BaPt$_{2}$Ga$_{5}$ in Immm / r²SCAN / real part of the dielectric function at 633 nm -11 / imaginary dielectric function ε$_{2}$(633 nm) 24
Ag$_{7}$MnF$_{12}$ in P$\bar{1}$ / r2SCAN+U / d$_{NN}$(Mn–F) 1.81 Å / d$_{NN}$(Ag–F) 2.14 Å
CsRbIrF$_{6}$ in P312 / r²SCAN / Ir magnetic moment 0.52 μB / F magnetic moment 0.04 μB
MgGaAlTe$_{2}$Se$_{2}$ in P1 / HSE06 / calculated band gap 2.6 eV
LaZrNi$_{2}$Ge$_{2}$ in P$\bar{3}$m1 / r²SCAN / K$_{0}$ 116 GPa
YMgGaGe$_{2}$ in P3m1 / r²SCAN / interband ε$_{2}$ at 0.5 eV 11 / interband ε$_{2}$ at 0.75 eV 10 / interband ε$_{2}$ at 1 eV 19 / interband ε$_{2}$ at 1.25 eV 22 / interband ε$_{2}$ at 1.5 eV 23 / interband ε$_{2}$ at 2 eV 19
ErTaO$_{4}$ in P2/c / r²SCAN / G-modulus 78.6 GPa / elastic modulus (E) 203 GPa / transverse contraction ratio 0.29 / ρ 9.53 g/cc / bulk modulus B 155 GPa / elastic anisotropy index Aᵁ 0.41
Ba$_{4}$NiTc$_{2}$O$_{12}$ in R$\bar{3}$m / r2SCAN+U / m$_{e}$* 2.70 m₀
AuSn in P2$_{1}$/m / r²SCAN / mean Bader charge on gold atoms -0.72 e / mean Bader charge on tin atoms 0.72 e
Mg$_{5}$Au$_{6}$Sn in Cmmm / r²SCAN / intensity reflection coefficient at 450 nm 81 % / intensity reflection coefficient at 550 nm 81 % / intensity reflection coefficient at 633 nm 82 % / intensity reflection coefficient at 650 nm 82 %
La$_{4}$BiSbAs$_{2}$ in P2/m / r2SCAN+rVV10 / formation energy -1.6 eV per atom
CaYRh4Sn2 in P-6m2 / r²SCAN / formation energy -0.7 eV per atom